DFT results

Compound	Symmetry	System	Method	Remark	Result
amorphous oxide with a metal composition of In:Ga:Zn = 3:1:2	-	O atom (bonded to 2 In and 1 Ga; 3.04 Å from the defect) at an O vacancy holding one H (charge -1; as H on metal; the missing O was bonded to 4 In; nearest metals In at 1.9 Å, In at 2.0 Å, In at 2.3 Å, In at 2.3 Å and Ga at 3.5 Å)	HSE06 on r²SCAN geometries	such values missed their lab check; a learned potential made the glass; metals trap two of the electrons, and in HSE06 such forms are almost never as stable as charge +1	nuclear quadrupole coupling constant C_Q of ¹⁷O 4.61 MHz
intralayer W interstitial in free-standing monolayer 2H-WTe2	-	-	r²SCAN+rVV10+SOC	such values missed their lab check	donor level (1+/0) above Ev -0.07 eV; donor level (1+/0) below Ec 0.93 eV; absolute (+1/0) transition level (vacuum level = 0) -4.66 eV; acceptor level (0/1-) above Ev 0.94 eV; acceptor level (0/1-) below Ec -0.09 eV; absolute (0/-1) transition level (vacuum level = 0) -3.65 eV
bare molybdenum(110)	-	MoCl5 adsorbed on a full inhibitor layer of pivalic acid (bound by tBuCOOH → C5H9O* + O* + ½ H2; 2.6 per nm²), 1.54 nm² surface unit cell	r²SCAN+rVV10	it binds more strongly between the inhibitors; the adsorbed precursor is ionized, so this holds only at about one per cell	minimum interatomic distance between Cl of the adsorbed molecule and H of the inhibitor layer 2.62 angstrom; h(Mo) of the precursor above the uppermost heavy atom of the unperturbed layer 2.8 angstrom; net molecular charge in the adsorbed state (Bader partitioning) -0.61 e
alpha-gallium oxide	-	point defect Cl_i, atoms exchanged with reservoirs of the pure elements	r²SCAN with HSE06 band edges	a lower state may be missing; not checked against measurements	defect formation energy at mid-gap 6.18 eV; ground-state defect charge for EF − EV = Eg/2 1 e
one Sn atom on free-standing monolayer 1H-MoS2 with a vacancy of one Mo and three of its S neighbours (cut from the upper face)	-	-	r²SCAN+rVV10	this method missed its lab check	depth of the deepest binding site below the free-atom energy (positive if bound) 3.33 eV; transition-state energy relative to the isolated atom, for passage through the sheet -2.62 eV; energy at the most stable site relative to bulk Sn 0.06 eV; transition-state energy for passing through the sheet, relative to bulk Sn 0.77 eV; energy of the lowest-energy site referenced to the adatom on the pristine sheet -2.14 eV; saddle-point energy for permeation through the sheet, relative to an adatom on the pristine sheet -1.43 eV
F on S's site in free-standing monolayer WSSe (Janus 2H)	-	-	rev-vdW-DF2	such values missed their lab check	donor level (1+/0) above Ev 0.90 eV; donor level (1+/0) below Ec 0.85 eV; absolute (+1/0) transition level (vacuum level = 0) -4.74 eV; acceptor level (0/1-) above Ev 1.67 eV; acceptor level (0/1-) below Ec 0.07 eV; absolute (0/-1) transition level (vacuum level = 0) -3.97 eV
vapor-phase elimination of atomic Br from InClBr2 to give InClBr	-	-	CCSD(T)//ωB97X-D3(BJ)	not checked against measurements	BDE(0 K) 3.17 eV
SiHI3(a) → SiI3(a) + H(a) on NiSi(111)-Ni/Si	-	-	optB88-vdW//rev-vdW-DF2	the same calculation in rev-vdW-DF2 missed its lab check; further bonds break past the saddle	Ea from the adsorbed reactant 0.12 eV; energy of the activated complex relative to the reactant in the gas phase -0.74 eV
beta-silicon nitride	P6_3/m	(O_N + C_Si) complex, charge -2, spin 1/2, on the N site with 3 Si at a mean 1.74 Å, about C1 symmetry, nucleus: Si with 4 N at 1.72 to 1.77 Å, 3.04 Å from the atom with the most spin	HSE06 hybrid DFT	the isotropic part lacks core polarization	²⁹Si isotropic hf coupling (Axx + Ayy + Azz)/3 -17.8 MHz; ²⁹Si anisotropic HFCC A_aniso (A∥ = A_iso + 2A_aniso) -2.61 MHz
diamond-cubic germanium	-	point defect Ag_Ge, N↑ − N↓ equivalent to 1 μB at q = -2 and 0 μB at q = -3	HSE06 + one-dimensional multiphonon theory	such values missed their lab check badly, and real capture can be far faster	direct nonradiative multiphonon electron capture cross section at T = 300 K, initial charge state -2 4.7e-20 cm²; direct nonradiative multiphonon electron capture cross section at T = 150 K, initial charge state -2 1.6e-20 cm²; direct nonradiative multiphonon electron capture cross section at T = 450 K, initial charge state -2 6.7e-20 cm²; direct multiphonon electron capture coefficient at 300 K for the defect in charge state -2 1.2e-12 cm³/s; thermal activation energy of σn near 300 K, electron capture at q = -2 0.03 eV
reaction HCHO(a) → CH2(a) + O(a) on IrSi(011), Si termination, b < a < c axis convention	-	-	optB88-vdW//rev-vdW-DF2	not checked against measurements	reaction energy for separately adsorbed reactants and products 0.41 eV
OH-terminated amorphous SiO2 (4.1 OH nm⁻²)	-	C atom (in a molecule with no bond to the surface; bonded to 3 H and Si; one of 3 alike) of intact adsorbed SiMe3(OMe), surface coverage 0.69 nm⁻²	HSE06 ΔSCF on r²SCAN+rVV10 geometries	not checked against measurements; one small patch, and a learned potential made the glass; the surface is metastable, as it has a lower form	core-level C 1s binding-energy shift (relative to C bonded to 3 H and Si in gaseous SiMe3(OMe)) -0.42 eV
In-Zn-O in the amorphous phase (In:Zn at. ratio 1:1)	-	In atom (bonded to 6 O; 2.76 Å from the defect) at interstitial H (charge -1; as H on metal; nearest metals Zn at 1.7 Å, In at 1.8 Å, Zn at 2.5 Å, In at 2.8 Å and Zn at 3.3 Å)	HSE06 on r²SCAN geometries	such values missed their lab check, which had only other elements; a learned potential made the glass; usually not the lowest form at this charge	C_Q(¹¹⁵In) 168 MHz
OC(O)CC(O)CFO* → OC(O)CC(O)CO* + F* on Cu(111)	-	-	harmonic transition-state theory on RPBE//rev-vdW-DF2	a lower path, on which other bonds change too, may exist	log10 of the forward rate constant in s⁻¹ at 200 °C -0.5; log10 of the forward rate constant in s⁻¹ at 300 °C 2.0; log10 of the forward rate constant in s⁻¹ at 400 °C 3.8; log10 of the backward rate constant in site⁻¹ s⁻¹ at 300 °C and unit coverages 6.9
amorphous InGaZnO4 quenched at 3 K/ps	-	O atom (of a hydroxyl; neighbours Zn at 1.97 Å (which has 4 O), Zn at 1.99 Å (5 O); H at 0.972 Å; 0.97 Å from the defect) at interstitial H (charge +1; as a hydroxyl; nearest metals Zn at 2.4 Å, Zn at 2.5 Å, In at 2.7 Å, Ga at 2.7 Å and Zn at 2.8 Å), spectral broadening 1 eV, measured ZnO peak used as the energy calibration standard	r²SCAN with half a core hole	such values missed their lab check; a learned potential made the glass; includes a lasting rearrangement of the glass	O K-edge absorption onset at a cross section of 0.25 Mb 533.46 eV; centroid energy of the O K-edge absorption spectrum between 528 and 548 eV 540.12 eV; energy position of peak 1 of 3 in the O K-edge X-ray absorption near-edge structure 538.6 eV; energy of the 2nd of 3 peaks in the O K-edge XANES 541.1 eV; hν at O K-edge XAS peak 3 of 3 544.4 eV
gaseous AlH2Me	-	name: dihydrido(methyl)aluminium	ωB97M-V//ωB97X-D3(BJ)	-	ionization energy without geometry relaxation 10.54 eV; IE_ad 9.54 eV